First-principles data

According to r2SCAN with HSE06 band edges, fluorine incorporated on the oxygen sublattice (F_O) in monoclinic cobalt niobium oxide CoNbO4 (No. 12) (site 4i at 0.14 0 0.03, in equilibrium with the phases into which the crystal would decompose) (remark: further charges may be stable) has an E_f(q = +1, EF = E_VBM) of -1.16 eV.